compound	system	functional	shortest bond from adsorbate Mo to surface Mo [Å]	shortest bond from adsorbate Cl to surface Mo [Å]	longest Mo-Cl bond length within the adsorbate [Å]
MoCl$_2$ adsorbed on Mo(110) with an I precoverage of 6.2 nm⁻²	1.12 nm² cell	rev-vdW-DF2	2.68	2.46	2.44